Relaxed structures from a DFT study of the reaction GeH3Cl(g) → GeH3* + Cl* (dissociative adsorption) at neighbouring atoms of two dimers in one row (bare Si and bare Si) on otherwise H-covered Si(001)-2×1

They can include metastable forms and reference structures, such as a clean host or a free molecule. Learned potentials proposed many of the starting structures, and made any amorphous part.

A slab (ClGeH49Si112), relaxed in r2SCAN+rVV10 with the first 64 atoms held:
163
Lattice="15.3748 0 0 0 15.3748 0 0 0 27.5" pbc="T T F"
H 1.922 0.789 6
H 5.766 0.789 6
H 9.609 0.789 6
H 13.453 0.789 6
H 1.922 3.055 6
H 5.766 3.055 6
H 9.609 3.055 6
H 13.453 3.055 6
H 1.922 4.633 6
H 5.766 4.633 6
H 9.609 4.633 6
H 13.453 4.633 6
H 1.922 6.899 6
H 5.766 6.899 6
H 9.609 6.899 6
H 13.453 6.899 6
H 1.922 8.476 6
H 5.766 8.476 6
H 9.609 8.476 6
H 13.453 8.476 6
H 1.922 10.742 6
H 5.766 10.742 6
H 9.609 10.742 6
H 13.453 10.742 6
H 1.922 12.32 6
H 5.766 12.32 6
H 9.609 12.32 6
H 13.453 12.32 6
H 1.922 14.586 6
H 5.766 14.586 6
H 9.609 14.586 6
H 13.453 14.586 6
Si 1.922 1.922 6.968
Si 5.766 1.922 6.968
Si 9.609 1.922 6.968
Si 13.453 1.922 6.968
Si 1.922 5.766 6.968
Si 5.766 5.766 6.968
Si 9.609 5.766 6.968
Si 13.453 5.766 6.968
Si 1.922 9.609 6.968
Si 5.766 9.609 6.968
Si 9.609 9.609 6.968
Si 13.453 9.609 6.968
Si 1.922 13.453 6.968
Si 5.766 13.453 6.968
Si 9.609 13.453 6.968
Si 13.453 13.453 6.968
Si 0 1.922 8.327
Si 3.844 1.922 8.327
Si 7.687 1.922 8.327
Si 11.531 1.922 8.327
Si 0 5.766 8.327
Si 3.844 5.766 8.327
Si 7.687 5.766 8.327
Si 11.531 5.766 8.327
Si 0 9.609 8.327
Si 3.844 9.609 8.327
Si 7.687 9.609 8.327
Si 11.531 9.609 8.327
Si 0 13.453 8.327
Si 3.844 13.453 8.327
Si 7.687 13.453 8.327
Si 11.531 13.453 8.327
Si 3.872 0.001 9.68
Si 7.652 0 9.681
Si 11.563 -0.001 9.682
Si 15.34 0.001 9.682
Si 3.883 3.845 9.689
Si 7.657 3.843 9.686
Si 11.563 3.843 9.685
Si 15.341 3.844 9.686
Si 3.876 7.686 9.682
Si 7.653 7.688 9.686
Si 11.558 7.689 9.688
Si 15.339 7.687 9.684
Si 3.879 11.529 9.684
Si 7.657 11.531 9.683
Si 11.569 11.531 9.68
Si 15.342 11.53 9.683
Si 1.919 0.005 10.956
Si 9.606 0.01 10.955
Si 1.924 3.847 10.958
Si 9.61 3.853 10.961
Si 1.921 7.684 10.956
Si 9.604 7.685 10.967
Si 1.923 11.53 10.957
Si 9.615 11.526 10.952
Si 5.76 0.009 11.117
Si 13.453 0.005 11.123
Si 13.451 3.849 11.128
Si 5.773 3.854 11.136
Si 5.76 7.675 11.125
Si 13.451 7.681 11.126
Si 5.771 11.519 11.126
Si 13.454 11.525 11.126
Si 1.921 1.925 12.274
Si 9.608 1.928 12.275
Si 1.924 5.767 12.279
Si 9.593 5.767 12.287
Si 1.919 9.606 12.271
Si 9.615 9.617 12.285
Si 1.917 13.455 12.267
Si 9.622 13.451 12.259
Si 5.768 1.923 12.527
Si 13.45 1.925 12.527
Si 13.437 5.767 12.537
Si 5.777 9.594 12.527
Si 13.448 9.601 12.526
Si 5.746 13.455 12.503
Si 13.459 13.454 12.516
Si 5.799 5.771 12.551
Si 7.775 13.484 13.733
Si 0.107 1.926 13.766
Si 3.736 1.926 13.766
Si 7.796 1.932 13.771
Si 11.419 1.933 13.769
Si 0.103 5.765 13.765
Si 3.747 5.765 13.763
Si 11.404 5.786 13.777
Si 7.821 5.852 13.814
Si 7.797 9.431 13.784
Si 0.105 9.604 13.764
Si 3.738 9.603 13.759
Si 11.426 9.559 13.777
Si 0.108 13.457 13.764
Si 3.729 13.461 13.761
Si 11.432 13.461 13.759
Si 8.46 11.47 14.707
Si 10.848 11.514 14.945
Si 0.716 0.004 14.985
Si 3.124 0.005 14.985
Si 8.416 0.004 14.987
Si 10.822 0.003 14.983
Si 0.718 3.847 14.987
Si 3.127 3.849 14.986
Si 8.39 3.872 14.977
Si 10.8 3.855 14.984
Si 0.713 7.685 14.988
Si 3.121 7.683 14.981
Si 10.718 7.676 15.017
Si 0.709 11.53 14.976
Si 3.114 11.533 14.963
Si 8.295 7.661 15.301
H 5.677 9.634 16.06
H 11.406 7.688 16.346
H 0.185 3.843 16.382
H 3.66 3.844 16.381
H 7.871 3.835 16.379
H 11.338 3.841 16.378
H 0.184 7.69 16.385
H 3.66 7.698 16.38
H 0.191 11.533 16.377
H 3.639 11.549 16.365
H 11.218 11.541 16.392
H 7.87 15.342 16.377
H 0.182 15.372 16.38
H 3.661 15.369 16.379
H 11.35 15.364 16.38
Cl 7.745 11.56 17.002
Ge 6.21 9.959 17.437
H 7.016 8.895 18.14
H 5.249 10.742 18.321

A slab (ClGeH49Si112), relaxed in r2SCAN+rVV10 with the first 64 atoms held:
163
Lattice="15.3748 0 0 0 15.3748 0 0 0 27.5" pbc="T T F"
H 1.922 0.789 6
H 5.766 0.789 6
H 9.609 0.789 6
H 13.453 0.789 6
H 1.922 3.055 6
H 5.766 3.055 6
H 9.609 3.055 6
H 13.453 3.055 6
H 1.922 4.633 6
H 5.766 4.633 6
H 9.609 4.633 6
H 13.453 4.633 6
H 1.922 6.899 6
H 5.766 6.899 6
H 9.609 6.899 6
H 13.453 6.899 6
H 1.922 8.476 6
H 5.766 8.476 6
H 9.609 8.476 6
H 13.453 8.476 6
H 1.922 10.742 6
H 5.766 10.742 6
H 9.609 10.742 6
H 13.453 10.742 6
H 1.922 12.32 6
H 5.766 12.32 6
H 9.609 12.32 6
H 13.453 12.32 6
H 1.922 14.586 6
H 5.766 14.586 6
H 9.609 14.586 6
H 13.453 14.586 6
Si 1.922 1.922 6.968
Si 5.766 1.922 6.968
Si 9.609 1.922 6.968
Si 13.453 1.922 6.968
Si 1.922 5.766 6.968
Si 5.766 5.766 6.968
Si 9.609 5.766 6.968
Si 13.453 5.766 6.968
Si 1.922 9.609 6.968
Si 5.766 9.609 6.968
Si 9.609 9.609 6.968
Si 13.453 9.609 6.968
Si 1.922 13.453 6.968
Si 5.766 13.453 6.968
Si 9.609 13.453 6.968
Si 13.453 13.453 6.968
Si 0 1.922 8.327
Si 3.844 1.922 8.327
Si 7.687 1.922 8.327
Si 11.531 1.922 8.327
Si 0 5.766 8.327
Si 3.844 5.766 8.327
Si 7.687 5.766 8.327
Si 11.531 5.766 8.327
Si 0 9.609 8.327
Si 3.844 9.609 8.327
Si 7.687 9.609 8.327
Si 11.531 9.609 8.327
Si 0 13.453 8.327
Si 3.844 13.453 8.327
Si 7.687 13.453 8.327
Si 11.531 13.453 8.327
Si 3.883 -0.001 9.689
Si 7.657 0 9.686
Si 11.564 0 9.684
Si 15.341 0 9.686
Si 3.872 3.843 9.679
Si 7.653 3.844 9.681
Si 11.564 3.845 9.682
Si 15.341 3.843 9.681
Si 3.879 7.689 9.685
Si 7.658 7.687 9.683
Si 11.568 7.687 9.68
Si 15.342 7.688 9.683
Si 3.876 11.533 9.683
Si 7.652 11.53 9.687
Si 11.554 11.528 9.69
Si 15.336 11.532 9.684
Si 1.92 3.841 10.957
Si 9.606 3.833 10.955
Si 1.922 7.693 10.956
Si 9.615 7.698 10.954
Si 1.919 11.537 10.953
Si 9.601 11.531 10.972
Si 1.924 15.373 10.957
Si 9.612 15.359 10.959
Si 5.76 3.834 11.116
Si 13.453 3.838 11.123
Si 5.771 7.704 11.127
Si 13.453 7.696 11.125
Si 5.76 11.543 11.126
Si 13.448 11.537 11.125
Si 5.773 15.361 11.136
Si 13.451 15.366 11.127
Si 1.923 1.921 12.274
Si 9.613 1.91 12.268
Si 1.916 5.767 12.266
Si 9.627 5.77 12.257
Si 1.918 9.617 12.27
Si 9.604 9.601 12.295
Si 9.588 13.449 12.292
Si 1.923 13.454 12.278
Si 5.768 1.918 12.524
Si 13.452 1.916 12.524
Si 5.745 5.765 12.501
Si 13.461 5.766 12.513
Si 5.777 9.626 12.53
Si 13.442 9.619 12.528
Si 13.431 13.451 12.539
Si 5.8 13.447 12.554
Si 7.776 5.729 13.732
Si 0.108 1.918 13.766
Si 3.738 1.916 13.767
Si 7.8 1.895 13.76
Si 11.423 1.902 13.765
Si 0.108 5.766 13.764
Si 3.727 5.769 13.762
Si 11.437 5.76 13.758
Si 0.102 9.621 13.76
Si 3.737 9.629 13.756
Si 11.421 9.665 13.782
Si 7.787 9.79 13.801
Si 7.82 13.35 13.822
Si 11.398 13.424 13.781
Si 0.101 13.453 13.762
Si 3.745 13.451 13.762
Si 8.463 7.746 14.697
Si 10.85 7.705 14.946
Si 0.712 3.843 14.983
Si 3.121 3.842 14.977
Si 8.434 3.823 14.962
Si 10.836 3.836 14.973
Si 0.706 7.696 14.973
Si 3.111 7.705 14.958
Si 0.715 11.537 14.987
Si 3.123 11.539 14.989
Si 10.697 11.54 15.026
Si 8.389 15.336 14.977
Si 0.718 15.371 14.985
Si 3.126 15.369 14.985
Si 10.8 15.358 14.984
Si 8.269 11.549 15.334
H 5.743 5.802 16.079
H 11.394 11.53 16.35
H 0.184 0.002 16.38
H 3.66 0.003 16.38
H 7.871 0.015 16.378
H 11.338 0.006 16.377
H 0.187 3.848 16.382
H 7.898 3.846 16.358
H 3.659 3.858 16.376
H 11.348 3.851 16.376
H 0.189 7.69 16.375
H 3.631 7.708 16.361
H 11.212 7.673 16.395
H 0.176 11.53 16.38
H 3.659 11.527 16.383
Cl 7.773 7.752 17.052
Ge 6.191 6.224 17.462
H 6.925 5.17 18.262
H 5.182 7.021 18.26

A slab (ClGeH49Si112), relaxed in r2SCAN+rVV10 with the first 64 atoms held:
163
Lattice="15.3748 0 0 0 15.3748 0 0 0 27.5" pbc="T T F"
H 1.922 0.789 6
H 5.766 0.789 6
H 9.609 0.789 6
H 13.453 0.789 6
H 1.922 3.055 6
H 5.766 3.055 6
H 9.609 3.055 6
H 13.453 3.055 6
H 1.922 4.633 6
H 5.766 4.633 6
H 9.609 4.633 6
H 13.453 4.633 6
H 1.922 6.899 6
H 5.766 6.899 6
H 9.609 6.899 6
H 13.453 6.899 6
H 1.922 8.476 6
H 5.766 8.476 6
H 9.609 8.476 6
H 13.453 8.476 6
H 1.922 10.742 6
H 5.766 10.742 6
H 9.609 10.742 6
H 13.453 10.742 6
H 1.922 12.32 6
H 5.766 12.32 6
H 9.609 12.32 6
H 13.453 12.32 6
H 1.922 14.586 6
H 5.766 14.586 6
H 9.609 14.586 6
H 13.453 14.586 6
Si 1.922 1.922 6.968
Si 5.766 1.922 6.968
Si 9.609 1.922 6.968
Si 13.453 1.922 6.968
Si 1.922 5.766 6.968
Si 5.766 5.766 6.968
Si 9.609 5.766 6.968
Si 13.453 5.766 6.968
Si 1.922 9.609 6.968
Si 5.766 9.609 6.968
Si 9.609 9.609 6.968
Si 13.453 9.609 6.968
Si 1.922 13.453 6.968
Si 5.766 13.453 6.968
Si 9.609 13.453 6.968
Si 13.453 13.453 6.968
Si 0 1.922 8.327
Si 3.844 1.922 8.327
Si 7.687 1.922 8.327
Si 11.531 1.922 8.327
Si 0 5.766 8.327
Si 3.844 5.766 8.327
Si 7.687 5.766 8.327
Si 11.531 5.766 8.327
Si 0 9.609 8.327
Si 3.844 9.609 8.327
Si 7.687 9.609 8.327
Si 11.531 9.609 8.327
Si 0 13.453 8.327
Si 3.844 13.453 8.327
Si 7.687 13.453 8.327
Si 11.531 13.453 8.327
Si 3.883 -0.001 9.689
Si 7.657 0.001 9.687
Si 11.561 0.001 9.686
Si 15.34 0 9.686
Si 3.871 3.842 9.679
Si 7.652 3.843 9.68
Si 11.566 3.844 9.681
Si 15.342 3.843 9.682
Si 3.878 7.689 9.684
Si 7.656 7.687 9.682
Si 11.57 7.687 9.679
Si 15.343 7.688 9.683
Si 3.875 11.533 9.683
Si 7.651 11.531 9.686
Si 11.556 11.529 9.689
Si 15.338 11.532 9.685
Si 9.616 7.697 10.949
Si 1.92 3.842 10.958
Si 9.608 3.828 10.95
Si 1.923 7.691 10.958
Si 1.92 11.534 10.956
Si 9.601 11.535 10.968
Si 1.923 15.372 10.957
Si 9.61 15.362 10.965
Si 5.759 3.833 11.115
Si 13.454 3.839 11.124
Si 5.77 7.703 11.125
Si 13.455 7.695 11.125
Si 5.759 11.544 11.125
Si 13.45 11.537 11.126
Si 5.773 15.362 11.138
Si 13.45 15.368 11.128
Si 9.626 5.765 12.246
Si 1.921 1.919 12.273
Si 9.607 1.915 12.276
Si 1.921 5.767 12.27
Si 1.923 9.613 12.274
Si 9.603 9.603 12.287
Si 9.587 13.449 12.295
Si 1.923 13.453 12.277
Si 5.767 1.92 12.527
Si 13.45 1.918 12.527
Si 5.741 5.764 12.497
Si 13.465 5.766 12.515
Si 5.773 9.626 12.528
Si 13.449 9.617 12.528
Si 13.433 13.451 12.54
Si 5.799 13.447 12.555
Si 7.776 5.729 13.713
Si 11.434 5.755 13.749
Si 0.108 1.918 13.766
Si 3.735 1.918 13.765
Si 7.795 1.906 13.772
Si 11.42 1.907 13.77
Si 0.113 5.766 13.768
Si 3.731 5.765 13.767
Si 0.108 9.616 13.765
Si 3.739 9.621 13.764
Si 11.421 9.672 13.77
Si 7.786 9.798 13.791
Si 7.819 13.352 13.826
Si 11.4 13.427 13.781
Si 0.102 13.452 13.763
Si 3.745 13.451 13.762
Si 8.454 7.748 14.671
Si 10.849 7.707 14.923
Si 0.718 3.841 14.983
Si 3.126 3.84 14.983
Si 8.415 3.842 14.978
Si 10.82 3.841 14.978
Si 0.721 7.693 14.981
Si 3.13 7.695 14.979
Si 0.718 11.536 14.987
Si 3.126 11.537 14.99
Si 10.697 11.54 15.023
Si 8.386 15.34 14.98
Si 0.719 15.371 14.984
Si 3.127 15.369 14.984
Si 10.797 15.361 14.986
Si 8.271 11.546 15.336
H 11.397 11.52 16.348
H 0.184 0.001 16.379
H 3.659 0.002 16.379
H 7.872 0.011 16.384
H 11.336 0.005 16.379
H 0.185 3.846 16.379
H 3.661 3.847 16.378
H 7.872 3.893 16.372
H 11.345 3.865 16.378
H 0.191 7.687 16.378
H 3.663 7.688 16.375
H 11.249 7.681 16.364
H 0.179 11.531 16.38
H 3.66 11.531 16.384
Cl 7.427 7.661 16.905
H 9.749 6.17 18.019
Ge 9.01 7.419 18.447
H 9.801 8.704 18.365
H 8.188 7.259 19.711
